Calculated properties

## HfO2 in Pca21, Ti on Hf's site next to Zr on Hf's site, charge +1, spin 1/2, about C1 symmetry, nucleus: Hf with 7 O at 2.03 to 2.26 Å, 2.26 Å from the atom with the most spin
r2SCAN on HSE06 geometries results
remark: a lower, rearranged state exists; the electron may be partly the host's own
spin density integrated over the atom's Voronoi cell: -0.005 electrons

## adsorbed MoBr3 on silicon-terminated MoSi2(10-11) (hexagonal polymorph)
detailed balance with unit sticking on r2SCAN+rVV10//rev-vdW-DF2 results
remark: the same calculation in rev-vdW-DF2 missed its lab check on binding energies; the surface itself rearranges; some starts fell apart, so it may be short-lived
desorption rate constant at 200 °C, log10(k/s⁻¹): -22.5
desorption rate constant at 300 °C, log10(k/s⁻¹): -15.3
desorption rate constant at 400 °C, log10(k/s⁻¹): -10.3

## gas-phase DEA of HfCl3(hmds) releasing the bis(trimethylsilyl)amide anion and neutral HfCl3, hmds: bis(trimethylsilyl)amido
r2SCAN-D4//ωB97X-D3(BJ) results
remark: not checked against measurements
thermodynamic threshold (T = 0 K): 2.34 eV

## SiO2(101) (α-cristobalite, 4.9 single silanols/nm²), band of the symmetric Si-C stretch of CH3 bonded to Si (mixed with the symmetric Si-O stretch of O bonded to two Si; one mode per cell) at the reacting site before the step O-SiMe3* + MgCp2 → O-Mg(C5H5)* + Si(C5H5)Me3 (earlier: SiMe3(NMe2) binds at O-H and loses NMe2 as HNMe2), 1.6 nm² per periodic cell
r2SCAN+rVV10 results
remark: such values missed their lab check in r2SCAN+rVV10; less sure, as it couples to atoms that were held
wave number (harmonic): 600 cm^-1
harmonic frequency of the deuterated isotopologue (D replacing H): 545 cm^-1

## Mg adatom at a close-packed Ir(100) step
RPBE results
remark: the same calculation in r2SCAN+rVV10 missed its lab check on metal adatoms
energy change on adsorbing a free atom at the step's foot (negative if bound): -3.261 eV

## NiSi2 in Fm-3m, osmium incorporated on the nickel sublattice (Os_{Ni})
RPBE on r2SCAN geometries results
remark: not checked against measurements
Os impurity formation energy, referenced to bulk Os and bulk Ni: -0.10 eV

## reaction Cu(P(CH3)3)(Cp)* → Cu(P(CH3)3)* + (Cp)* on Al/Cu-terminated θ-CuAl2(101)
harmonic transition-state theory on RPBE//rev-vdW-DF2 results
remark: a bond is so stretched that an adsorbate may be little more than its pieces; the saddle has no imaginary mode on a rigid slab
log10 of the rate constant of the forward reaction in s⁻¹ at 200 °C: 11.3
log10 of the rate constant of the forward reaction in s⁻¹ at 300 °C: 11.5
log10 of the rate constant of the forward reaction in s⁻¹ at 400 °C: 11.6

## oxygen-deficient tetragonal Hf0.5Zr0.5O2 (P42/nmc), 3.12% of O sites vacant with no charge compensation, polar-phase (001) in-plane lattice, ε_∥ = -2%, this phase in its lowest-energy epitaxial orientation, single quasirandom Hf16Zr16O62 supercell
LDA results
remark: the same calculation in r2SCAN+rVV10 missed its lab check
film energy relative to the polar orthorhombic phase (Pca2_1) film: 18.9 meV per formula unit

## wurtzite GaN in P63mc, complex formed by zinc incorporated on the gallium sublattice and interstitial fluorine (Zn_{Ga}–F_{i}), charge -1, spin 1/2, about Cs symmetry, nucleus: Zn with 3 N at 1.95 to 2.02 Å and 1 F at 1.96 Å, part of the defect, 2.91 Å from the atom with the most spin
r2SCAN on HSE06 geometries results
remark: the isotropic part lacks core polarization
⁶⁷Zn Fermi contact parameter a: -2.79 MHz
axial component (A∥ − A_iso)/2 of the ⁶⁷Zn hyperfine tensor: 0.33 MHz

## NH2_ad + O_ad → NH_ad + OH_ad on HfSi(210) (Si-terminated, b < c < a)
rev-vdW-DF2 results
remark: this method missed its lab check
activation energy relative to the separately adsorbed reactants: 1.30 eV

## amorphous InGaZnO4 surface at a coverage of 6.9 OH per nm², C atom (bonded to 3 H and N; one of 6 alike) of intact adsorbed In(NMe2)3, adsorbed at a surface density of 0.86 × 10¹⁴ per cm²
PBEsol ΔSCF on r2SCAN+rVV10 geometries results
remark: its lab check passed, but had no case like this; one small patch, and a learned potential made the glass; the surface is metastable, as it has a lower form
BE(C 1s) relative to E_vac of the surface prior to adsorption (single-line experimental calibration): 290.51 eV

## GaP (F-43m) with Be on 6.25% of the Ga sites (1.5×10²¹ cm⁻³), periodic array of neutral dopants, at the undoped r2SCAN lattice, no spin-orbit coupling
TASK on r2SCAN geometries results
remark: not checked against measurements
depth of the Fermi level below the VBM (pristine host, same hole density, compensating jellium): 0.353 eV

## hexagonal La2O3 in P-3m1, complex formed by fluorine incorporated on the oxygen sublattice and zirconium incorporated on the lanthanum sublattice (F_{O}–Zr_{La}), charge +1, spin 1/2, on the O site with 6 La at a mean 2.73 Å, about C1 symmetry, nucleus: La with 7 O at 2.37 to 2.97 Å, 3.57 Å from the atom with the most spin
PBEsol on HSE06 geometries results
remark: hardly checked against measurements for such a metal; the isotropic part lacks core polarization
isotropic hyperfine constant a_iso of ¹³⁹La: -1.65 MHz
anisotropic ¹³⁹La hyperfine coupling constant b (A∥ = a + 2b): 4.98 MHz

## Sr5Ti4O13 in the Ruddlesden-Popper structure with 1 substitutional Hf on the Ti sublattice per 2-formula-unit cell, relaxed to zero stress, space group C2, axes of the undistorted Ruddlesden-Popper cell, a ≤ b
PBEsol on r2SCAN+rVV10 geometries results
remark: this method missed its lab check
ε_∞ along a: 5.63
b-axis optical permittivity: 5.63
cc component of the high-frequency dielectric tensor ε_∞: 5.47

## chlorinated α-Al2O3(0001), 5.1 Cl (terminal) and 5.1 OH (bridging) per square nanometre, reaction O-H* + BCl3 → O-BCl2* + HCl (first ligand exchange), A_cell = 1.37 nm²
rev-vdW-DF2//r2SCAN+rVV10 results
remark: r2SCAN+rVV10 missed its lab check on barriers
E_act (adsorbed reactants → TS): 1.78 eV
transition-state energy relative to the separated reactants: 1.57 eV
overall E_a (max. rise from any state to a later state, incl. desorption): 1.78 eV

## Tb-doped Pbcn HfO2 (6.25 cat.% Tb) with compensating O vacancies on 1.56% of O sites, zero pressure, one Hf30Tb2O63 SQS
PBEsol results
remark: not checked against measurements
short lattice constant of the pseudocubic cell: 4.960 Å
intermediate edge length of the pseudocubic cell: 5.200 Å
longest cell edge in the pseudocubic setting: 5.658 Å

## gas-phase ligand exchange PtH(CH3)2Cp + SiH4 → PtH2(CH3)Cp + SiH3CH3
transition-state theory with Eckart tunneling on PBE0-D3(BJ)//ωB97X-D3(BJ) results
remark: not checked against measurements
common logarithm of the high-pressure limiting rate coefficient in cm³ molecule⁻¹ s⁻¹ at 100 °C: -38.4
common logarithm of the high-pressure limiting rate coefficient in cm³ molecule⁻¹ s⁻¹ at 200 °C: -33.3
common logarithm of the high-pressure limiting rate coefficient in cm³ molecule⁻¹ s⁻¹ at 300 °C: -29.9
common logarithm of the high-pressure limiting rate coefficient in cm³ molecule⁻¹ s⁻¹ at 400 °C: -27.6

## cleavage of the gallium-nitrogen (Ga-N) bond of the GaN model cluster Ga(NH2)2(NH3)-NHGa(NH2)2(NH3) by H2O2 in water, the O-O bond of H2O2 remaining whole, extra explicit waters: 3, etchant: 1 M, path: new group binds to the metal first
LC-ωPBE-D3(BJ)/SMD//B3LYP-D4 results
remark: this method missed its lab check; the change with temperature is unreliable; the metal has fewer neighbors than in many solids, so may react far more easily than its film; the metal may hold too few waters; ωB97M-V's barriers on metals are below measured ones; forms with a further bridge, which can be much lower, were left out
lg(k/s⁻¹) per bond from Eyring theory at 80 °C and c(etchant) = 1 mol/L: 6.7

## bare m-ZrO2(-111) surface, ordered monolayer of the thiol C7H8S (R-SH → RS* + H*, R = benzyl, H* on a surface anion)
r2SCAN+rVV10 on rev-vdW-DF2 geometries results
remark: not checked against measurements; a small difference, which magnifies errors; at one density or more, protons moved, so the layer isn't quite the equation's product
reaction energy per additional molecule as coverage goes from 2.25 to 4.51 nm⁻² (negative if favourable): -1.1 eV

## the reaction Mo(PF3)6* → Mo(PF3)5* + PF3* on Mo(110) precovered with 3.4 I per nm², 1.75 nm² cell
optB88-vdW//rev-vdW-DF2 results
remark: this method puts whole depositions too far uphill; a ligand is bound by another atom than usual; an adsorbed state may be short-lived
energy change of the surface reaction, each species adsorbed on its own: -1.68 eV

## Al-doped polar orthorhombic Hf0.25Zr0.75O2 (Pca2₁) with Al on 6.25% of cation sites and charge-compensating vacancies on 1.56% of O sites, zero stress, single Zr23Hf7Al2O63 SQS, single domain, axis 1 ∥ long axis, axis 3 ∥ P (fluorite reference)
HSE06 results
remark: not checked against measurements
stiffness matrix element C44: 73 GPa
stiffness matrix element C55: 50 GPa
stiffness matrix element C66: 92 GPa

## bare AlN(10-10), ordered monolayer of the alcohol C12H26O (R-OH → RO* + H*, R = dodecyl, H* on a surface anion), 4.32 molecules per nm², 2 per cell
BEEF-vdW on rev-vdW-DF2 geometries results
remark: not checked against measurements
average reaction energy per adsorbate (uncoated surface and gas as reference, negative = favourable): -3.62 eV

## Li diffusion in bulk Rh
RPBE results
remark: the same calculation in r2SCAN missed its lab check
Arrhenius activation energy for diffusion, including any point-defect formation term: 3.23 eV

## non-crystalline In-Zn oxide of metal composition In:Zn = 5:1, In atom (bonded to 5 O and 1 H; to 6 O without the defect; 1.99 Å from the defect) at interstitial H (charge -1; as H on metal; nearest metals In at 1.9 Å, In at 2.0 Å, In at 2.9 Å, In at 3.1 Å and In at 3.3 Å)
LAK on r2SCAN geometries results
remark: such values missed their lab check, which had only other elements; a learned potential made the glass; usually not the lowest form at this charge; includes a lasting rearrangement of the glass
¹¹⁵In nuclear quadrupole coupling constant (C_Q): -160 MHz